According to B2GP-PLYP-D3(BJ)//ωB97X-D3(BJ), the gas-phase dissociative ionization e⁻ + Si(CH2tBu)F3 → SiF3⁺ + CH2tBu + 2 e⁻ (remark: not checked against measurements) has a thermodynamic energy threshold E_thr at 0 K of 13.26 eV.
At the B2GP-PLYP-D3(BJ)//ωB97X-D3(BJ) level, the gas-phase dissociative ionization e⁻ + Zr(vinyl)(OMe)3 → Zr(OMe)3 + C2H3⁺ + 2 e⁻ (remark: not checked against measurements) shows a thermodynamic energy threshold E_thr at 0 K of 12.04 eV.
According to PBE0-D3(BJ)//ωB97X-D3(BJ), the gas-phase dissociative ionization e⁻ + RuMe2 → RuMe⁺ + CH3 + 2 e⁻ (remark: not checked against measurements; a ground state's spin is unsure) has a thermodynamic energy threshold E_thr at 0 K of 9.74 eV.
According to CCSD(T)//ωB97X-D3(BJ), gas-phase OH⁺ formation via e⁻ + V(OH)3 → V(OH)2 + OH⁺ + 2e⁻ (remark: not checked against measurements) has a thermodynamic energy threshold E_thr at 0 K of 16.91 eV.
According to ωB97M-V//ωB97X-D3(BJ), the gas-phase dissociative ionization e⁻ + Sn(OH)(acac) → Sn(acac) + OH⁺ + 2 e⁻ (acac: acetylacetonato) (remark: not checked against measurements) has a thermodynamic energy threshold E_thr at 0 K of 17.06 eV.
According to r²SCAN-D4//ωB97X-D3(BJ), the ZrH2 + O⁻ channel of DEA to gaseous Zr(O)H2 (remark: not checked against measurements) has a thermodynamic energy threshold E_thr at 0 K of 6.36 eV.
According to PBE0-D3(BJ)//ωB97X-D3(BJ), the gas-phase dissociative electron attachment e⁻ + SiMe3(OMe) → SiMe2(OMe) + CH3⁻ (remark: not checked against measurements) has a thermodynamic energy threshold E_thr at 0 K of 3.90 eV.
According to ωB97M-V//ωB97X-D3(BJ), the gas-phase ion-pair formation e⁻ + Ta(O)Me3 → TaMe3⁺ + O⁻ + e⁻ (remark: not checked against measurements) has a thermodynamic energy threshold E_thr at 0 K of 13.29 eV.
According to PBE0-D3(BJ)//ωB97X-D3(BJ), the gas-phase dissociative electron attachment e⁻ + MoO2(NEtMe) → MoO(NEtMe) + O⁻ (remark: not checked against measurements) has a thermodynamic energy threshold E_thr at 0 K of 5.04 eV.
According to r²SCAN-D4//ωB97X-D3(BJ), the gas-phase dissociative ionization e⁻ + SbFCl → SbCl⁺ + F + 2 e⁻ (remark: not checked against measurements) has a thermodynamic energy threshold E_thr at 0 K of 12.86 eV.
According to r²SCAN-D4//ωB97X-D3(BJ), the gas-phase dissociative ionization e⁻ + Ti(NMe2)(OH)3 → Ti(OH)3 + NMe2⁺ + 2 e⁻ (remark: not checked against measurements; a ground state's spin is unsure; the ion is taken intact, though it has a lower isomer) has a thermodynamic energy threshold E_thr at 0 K of 11.70 eV.
According to PBE0-D3(BJ)//ωB97X-D3(BJ), the gas-phase DI process e⁻ + TaCl(NH2) → 2e⁻ + TaCl⁺ + NH2 (remark: not checked against measurements; a ground state's spin is unsure) has a thermodynamic energy threshold E_thr at 0 K of 11.92 eV.